Simulation summary

PBEsol on rescaled r2SCAN geometries gives boron trapped by the tungsten vacancy in tetragonal tungsten disilicide in I4/mmm, #139 (remark: not checked against measurements) a log₁₀(N_vac/N_host) for a trapped B fraction of 0.5 at T = 100 °C of -11.8, a log₁₀(N_vac/N_host) for a trapped B fraction of 0.5 at T = 400 °C of -7.0 and a log₁₀(N_vac/N_host) for a trapped B fraction of 0.5 at T = 800 °C of -4.8.
optB88-vdW//rev-vdW-DF2 gives Rh(cod)Cp adsorbed on Rh(211) (cod: 1,5-cyclooctadiene) (remark: the same calculation in rev-vdW-DF2 missed its lab check on binding energies) a harmonic Gibbs free energy of adsorption at 10 Pa and 200 °C of -1.71 eV, a harmonic Gibbs free energy of adsorption at 10 Pa and 300 °C of -1.40 eV and a harmonic Gibbs free energy of adsorption at 10 Pa and 400 °C of -1.10 eV.
rev-vdW-DF2 gives the reaction CCHCHCHCHC* → 2 CHCHC* on Ru(10-15) (remark: not checked against measurements) a ΔE of reaction with adsorbates at infinite separation of -0.13 eV.
harmonic transition-state theory on rev-vdW-DF2 gives the reaction SiH3OC(CH3)(CHC(CH3)(O))* → acac* + SiH3* on Ni/Si-terminated NiSi(111) (acac: acetylacetonate) (remark: this method missed its lab check on barriers; a lower, chelated state may have been missed) a log₁₀ of the forward rate constant kf (s⁻¹) at 200 °C of 9.3, a log₁₀ of the forward rate constant kf (s⁻¹) at 300 °C of 9.8 and a log₁₀ of the forward rate constant kf (s⁻¹) at 400 °C of 10.1.
RPBE//r2SCAN+rVV10 predicts that the ligand transfer F* + Si(CH3)4 → CH3* + SiF(CH3)3, which hands CH3 to a top Zr atom (originally bonded to 5 F and 3 O) on m-ZrO2(-111) fluorinated to 18.0 F per nm² (1.33 nm² surface cell) (remark: r2SCAN+rVV10 missed its lab check on barriers; a higher saddle may lie on the way; a lower path may exist; other bonds change too; the product has a lower form; the starting site has a lower form; the surface is metastable, as it has a lower form) has an overall energy barrier, desorption included (largest energy rise from any state to any later state) of 2.87 eV.
DD-PBE0 gives N_O in amorphous In-Ga-Zn-O (In:Ga:Zn = 2:2:1) (O site originally coordinated by Ga (1.93 Å), two In (2.09 and 2.15 Å) and Zn (2.15 Å)) (remark: a learned potential made the glass; not checked against measurements, and a related check on crystals missed; a single hole may be bound too weakly; one site in one model) an effective Hubbard correlation energy U of the defect of 0.10 eV.
DFT-PBEsol predicts that a (110) superlattice of perovskite SrTiO3 and LaScO3 (1 and 1 cation planes in turn, stress-free, space group P21, pseudocubic axes a ≤ b) (remark: the same calculation in PBEsol on the r2SCAN+rVV10 structure missed its lab check) has an aa component of the electronic dielectric tensor of 5.32, an ε^∞_bb of 5.46 and an electronic (ion-clamped) permittivity along c of 5.28.
PBE0-D3(BJ)/SMD//B3LYP-D4 predicts that aqueous Si-N scission with OH⁻ as the etching species (Si(CH2SiH3)(OH)2-NHSiH3 cluster for SiCN) (plus 3 explicit H2O, etchant conc. 1 M, proceeding associatively) (remark: this method missed its lab check; ωB97M-V's Si-N barriers are far below those from measured etch rates) has a Gibbs free energy of activation ΔG‡ at 25 °C for the greatest climb from the reactants or any previously reached minimum of 74.3 kJ mol⁻¹ and a per-bond log10 TST rate (rate in s⁻¹) for 1 M etchant at T = 25 °C of -0.2.
PBEsol ΔSCF on r2SCAN+rVV10 geometries gives a C atom (in C6H15NSi; bonded to 3 H and C; one of 4 alike) of reacted SiH3(NiPr2) (split into C6H15NSi (on Co) and 2 × H (on Co)) on bare (0001)-oriented cobalt surface (at a coverage of 1.19/nm²) (remark: its lab check passed, but had no case like this; other products may be lower; the hole is probably overscreened in this small cell; a charge-transfer final state, so the main line may lie higher) a C 1s core-electron binding energy (CEBE) from EF on a scale anchored to one measured line of 285.22 eV.
DFT-r2SCAN gives an In atom (bonded to 6 O; 3.48 Å from the defect) at an O vacancy holding one H (charge +1; as H on metal; the missing O was bonded to 1 In and 2 Ga; nearest metals Ga at 1.8 Å, In at 2.0 Å, Ga at 2.7 Å, Ga at 3.0 Å and In at 3.2 Å) in amorphous In-Ga oxide (In:Ga = 1:1) (remark: not checked against measurements; a learned potential made the glass; without the cell's charged background, about 0.2 eV higher per unit of positive charge; with the core hole its sign may differ) an initial-state ΔBE(In 1s) vs. the In mean in the defect-free film of -0.29 eV and an initial-state ΔBE(In 1s) vs. the same atom without the defect of -0.05 eV.
HSE06 on r2SCAN geometries gives a Zn atom (bonded to 3 O; to 4 O without the defect; 2.47 Å from the defect) at an O vacancy (charge 0; the missing O was bonded to 1 In, 1 Ga and 2 Zn; nearest metals Zn at 1.8 Å, Ga at 1.9 Å, In at 2.0 Å, Zn at 2.5 Å and Zn at 3.7 Å) in amorphous InGaZnO4 (cooled at 270 K/ps) (remark: such values missed their lab check; a learned potential made the glass) an electric quadrupole interaction constant C_Q(⁶⁷Zn) of 43.4 MHz.
rev-vdW-DF2 on r2SCAN+rVV10 geometries predicts that the reaction C=C + H2O → C(OH)-CH of one molecule with one C=C bond in hydrogenated amorphous carbon (a-C:H) with 36% H (modelled as C96H54) (lowest found in a search over such bonds) (remark: the same calculation in r2SCAN+rVV10 missed its lab check on reaction energies; the glass is a bond-switching model) has an energy of reaction from the separated gas molecule and glass, negative when energetically favored of -0.76 eV.